AlGa2Ag3SeS5 [P1] was studied in r2SCAN, where its mean bond length at the S site for 4-fold coordination equals 2.418 Å. An O_N center (next to 6 Mo) in CrMo2NbN4 [P3m1] (1-in-16 replacement) was studied in HSE12 (remark: doubtful: the cells may differ in a second way, such as a distortion that only some of them made, so their differences needn't come from the stated change), where its electronic density of states near the Fermi level (within about 0.4 eV) equals 0.295 states/eV per atom. Within vdW-DF, SnHf2Ca3N6 [C2/m] is found to have a ΔHf of -1.44 eV/atom. A Co_Al center in Al2Pd [Fm-3m] (1-in-16 replacement) was studied in LDA, where its electronic density of states near the Fermi level (within about 0.4 eV) equals 0.424 states/eV per atom, its M_tot per cell equals 0.000 Bohr magnetons, its largest on-site spin moment equals 0.000 Bohr magnetons and its spin polarization near the Fermi level equals -5.26 %. Within MS-B86bl, ZnCoHfSc [P4mm] (remark: doubtful) is found to have a largest on-site spin moment of 1.205 Bohr magnetons. Bi7Ba4Sb [P2/m] was studied in r2SCAN (remark: doubtful: the cells may differ in a second way, such as a distortion that only some of them made, so their differences needn't come from the stated change), where its bulk modulus B0 equals 39 GPa. Within HISS, a neutral Y_i center in ZnIrY [P31m] (27 atoms/cell) (remark: doubtful: a label or description may not fit the structure that was computed) is found to have an electronic density of states near the Fermi level (within about 0.4 eV) of 0.426 states/eV per atom. Within HSE06, a Fe_Ge center in Bi2Ge3O9 [P6_3/m] (1-in-6 replacement) is found to have a unit cell dimension a of 7.092 Å, a unit-cell edge length c of 9.930 Å, an average nearest-neighbor distance at the 4-coordinate dopant site of 1.775 Å and a ΔV_atom/V_atom of 0.212 %. Within PBEsol, Ag5MgCa(100) surface [I-4m2] (film thickness 7.1 Å) is found to have an E_vac − EF of 4.10 eV. Within HSE03, a W_Nb center in Mo5Nb [C2/m] (1-in-6 replacement) is found to have an electronic density of states near the Fermi level (within about 0.4 eV) of 0.458 states/eV per atom. Within r2SCAN, a neutral Nb-on-Ti antisite (site 2 of 2) in Ti4TaNb3C8 [C2/m] (48-atom cell) is found to have an average outward movement of the atoms coordinating the defect site of 0.023 Å and a maximum host-atom displacement of 0.027 Å. A two-dimensional (2D) nanosheet of LaAt3 [Cmcm] (2L) was studied in HSE06+D3(BJ), where its computed band-gap energy equals 2.38 eV.